DFT results

crystal  symmetry  case  method  remark  result
Ba$_2$Zn$_4$InGe$_3$  P-4m2  cadmium-on-indium substitution (Cd$_{In}$), 1 in 4  MACE-MPA-0 (machine-learned potential)  -  substitution energy 0.21 eV
Ta$_2$MoSi$_2$  P4/mbm  (1 0 0) surface, 13.1 Å film  DFT-HSE06  doubtful: it includes the strain energy of another functional's geometry  surface energy 2.60 J/m²
tantalum(IV) selenide  P-6m2  vanadium-on-tantalum substitution (site 1 of 3), 1 in 12  r2SCAN+D3(BJ)  -  mean distance from the doped site to its 6 nearest neighbours 2.559 Å
PdSnS$_4$  P2/m  -  DFT (LDA)  -  calculated smallest direct gap 0.853 eV
BaAgSbSe$_3$  P2$_1$/m  -  DFT-PBEsol  doubtful  hole mass (harmonic mean over directions) 0.862 m_e
Ti$_6$CoRu$_7$Al$_2$  C2  -  DFT-HSE06  -  calculated band gap 0.00 eV
LAH  I4$_1$/a  (0 0 1) surface, 13.0 Å film  DFT-HSE06  -  surface energy 0.13 J/m²
Ti$_3$MoAl$_2$  P-3m1  neutral molybdenum on the aluminum site (Mo$_{Al}$), 54-atom cell  HISS  -  density of states within about 0.4 eV of the Fermi level 0.317 states/eV per atom